Computed values

With r2SCAN+D3(BJ), we obtain for a neutral Ga vacancy (next to 1 Ga and 3 Se) in ordered In<sub>0.25</sub>Ga<sub>0.75</sub>Se<sub>0.75</sub>S<sub>0.25</sub> (space group R3m) (32-site supercell, all Δμ = 0 relative to the elemental phases) a ΔE<sub>f</sub> of 3.19 eV. Calculations on neutral antisite Sb on the Ca sublattice in Ca2 Ni3 Rh1 Sb4 (space group P-4m2) (30-site supercell, all Δμ = 0 relative to the elemental phases) with r2SCAN+rVV10 yield a ΔE<sub>f</sub> of 2.53 eV. Calculations on neutral Li at an interstitial site in Ir1 O6 Po1 Rb1 (space group P312) (27-site supercell, all Δμ = 0 relative to the elemental phases) with DFT (PBEsol) yield a ΔE<sub>f</sub> of -1.88 eV. With r2SCAN meta-GGA, we obtain for a neutral F vacancy in HgMnF6 (space group R-3) (32-atom cell, from the pure elements) a ΔE<sub>f</sub> of 3.02 eV. Calculations on neutral antisite In on the Ga sublattice (site 2 of 7) in ordered In<sub>0.125</sub>Ga<sub>0.875</sub>As (space group Pm) (32-site supercell, all Δμ = 0 relative to the elemental phases) with HSE06 hybrid DFT (remark: doubtful: it includes the strain energy of another functional's geometry) yield a ΔE<sub>f</sub> of 0.35 eV. With r2SCAN meta-GGA, we obtain for a neutral Zr vacancy (next to 12 Zr) in In1 Zr7 (space group Fm-3m) (32-atom simulation cell, In-rich chemical potentials) a ΔE<sub>f</sub> of 1.88 eV. With PET-OMAD-S+D3(BJ) (machine-learned potential), we obtain for a neutral B vacancy (site 2 of 3) in InB3N4 (space group P3m1) (32-atom cell, from the pure elements) a ΔE<sub>f</sub> of 7.24 eV. With PET-OMat-S (machine-learned potential), we obtain for a neutral native Rh interstitial in La3 Pt7 Rh2 (space group C2/m) (36-site supercell, all Δμ = 0 relative to the elemental phases) a ΔE<sub>f</sub> of 1.99 eV. With OFR2, we obtain for a neutral Cu vacancy (next to 12 Cu) in Cu7 Ge1 (space group Fm-3m) (32-atom simulation cell, Ge-rich chemical potentials) (remark: doubtful: it includes the strain energy of another functional's geometry) a ΔE<sub>f</sub> of 0.91 eV. Calculations on a neutral Cd vacancy in Cd1 O5 Si1 Sn1 (space group C2/c) (48-site supercell, all Δμ = 0 relative to the elemental phases) with DFT-LDA (remark: doubtful: it includes the strain energy of another functional's geometry) yield a ΔE<sub>f</sub> of 6.30 eV. With OFR2, we obtain for a neutral O vacancy (site 3 of 3) in ordered Ba<sub>0.5</sub>Ca<sub>0.5</sub>HfO<sub>3</sub> (space group Imm2) (30-site supercell, all Δμ = 0 relative to the elemental phases) (remark: doubtful: it includes the strain energy of another functional's geometry) a ΔE<sub>f</sub> of 6.78 eV. Calculations on a neutral In vacancy (site 3 of 3) in In3AlN3As (space group Pm) (32-atom cell, from the pure elements) with DFT-LDA (remark: doubtful: it includes the strain energy of another functional's geometry) yield a ΔE<sub>f</sub> of 1.97 eV. Calculations on neutral F at an interstitial site in ordered Ga<sub>0.625</sub>Al<sub>0.375</sub>P<sub>0.625</sub>As<sub>0.375</sub> (space group P1) (32-site supercell, all Δμ = 0 relative to the elemental phases) with SevenNet-l3i5 (machine-learned potential) yield a ΔE<sub>f</sub> of -2.48 eV. With MS-B86bl, we obtain for a neutral Sb vacancy (5-fold site) in Bi1 Rh4 Sb3 Sr2 (space group C222) (30-site supercell, all Δμ = 0 relative to the elemental phases) (remark: doubtful: it includes the strain energy of another functional's geometry) a ΔE<sub>f</sub> of 3.49 eV. With MACE-MPA-0 (machine-learned potential), we obtain for a neutral Au vacancy (next to 2 Si) in Ba2Au3Si (space group Pmm2) (24-atom cell, from the pure elements) a ΔE<sub>f</sub> of 1.71 eV. Calculations on neutral antisite Ga on the In sublattice (site 1 of 3) in Ga3 In3 Se1 Te5 (space group Cm) (36-site supercell, all Δμ = 0 relative to the elemental phases) with r2SCAN+D3(BJ)-ATM yield a ΔE<sub>f</sub> of 0.06 eV. With r2SCAN+rVV10, we obtain for a neutral Cd vacancy (next to 3 S and 1 Te) in ordered PbCdS<sub>1.5</sub>Te<sub>0.5</sub> (space group Pm) (32-site supercell, all Δμ = 0 relative to the elemental phases) (remark: doubtful) a ΔE<sub>f</sub> of 2.41 eV. With r2SCAN+SOC, we obtain for a neutral P interstitial in ZrNiSi (space group Pnma) (24-atom cell, from the pure elements) a ΔE<sub>f</sub> of 1.39 eV. With HSE06 hybrid DFT, we obtain for a neutral Y vacancy in a sheet of I6 In1 Y1 (32-site supercell, all Δμ = 0 relative to the elemental phases) a ΔE<sub>f</sub> of 8.89 eV. Calculations on a neutral native Cu interstitial in Cs1 Cu1 Se4 (space group P2<sub>1</sub>2<sub>1</sub>2<sub>1</sub>) (48-site supercell, all Δμ = 0 relative to the elemental phases) with HSE06 hybrid DFT (remark: doubtful: it includes the strain energy of another functional's geometry) yield a ΔE<sub>f</sub> of 1.00 eV. With DFT (PBEsol), we obtain for neutral antisite Sb on the Ga sublattice (site 2 of 2) in ordered In<sub>0.4</sub>Ga<sub>0.6</sub>As<sub>0.8</sub>Sb<sub>0.2</sub> (space group I-4m2) (30-site supercell, all Δμ = 0 relative to the elemental phases) a ΔE<sub>f</sub> of 2.03 eV. With r2SCAN+SOC, we obtain for neutral H at an interstitial site in C5 Ta2 W1 Zr2 (space group C2/m) (30-site supercell, all Δμ = 0 relative to the elemental phases) (remark: doubtful: it includes the strain energy of another functional's geometry) a ΔE<sub>f</sub> of 1.85 eV. With PET-MAD-S 1.6 (machine-learned potential), we obtain for a neutral native C interstitial in B2 C1 Pt2 Y1 (space group I4/mmm) (30-site supercell, all Δμ = 0 relative to the elemental phases) a ΔE<sub>f</sub> of 2.99 eV. With rVV10, we obtain for a neutral W-on-Li antisite in Li2WF6 (space group P-31m) (27-atom cell, from the pure elements) (remark: doubtful: it includes the strain energy of another functional's geometry) a ΔE<sub>f</sub> of 9.13 eV.